Within LAK on r2SCAN geometries, an O atom (bonded to 1 In and 2 Ga; 2.69 Å from the defect) at an O vacancy (charge 0; the missing O was bonded to 2 Ga and 1 Zn; nearest metals Ga at 1.6 Å, Ga at 1.7 Å, Zn at 2.6 Å, Ga at 3.3 Å and Zn at 3.5 Å) in low-density a-InGaZnO₄ model with ρ = 5.24 g·cm⁻³ (remark: such values missed their lab check; a learned potential made the glass) is found to have a NQCC C_Q for ¹⁷O of 5.48 MHz.
The Cu_Hf defect in m-HfO₂ (charge +1, spin 1, about C1 symmetry, nucleus: O with 2 Hf at 2.06 to 2.09 Å and 1 O at 2.30 Å, 2.71 Å from the atom with the most spin) was studied in HSE06 (remark: a lower, rearranged state exists; the ground state is unsure), where its a_iso(¹⁷O) equals -23.2 MHz, its electron–nuclear dipolar coupling constant T for ¹⁷O (A∥ = A_iso + 2T) equals -57.5 MHz, its ¹⁷O C_Q equals -12.4 MHz, its η equals 0.30, its atomic spin population (Voronoi partitioning) equals 0.744 electrons and its l = 0 projected spin population in the atom's PAW sphere equals 0.011 electrons.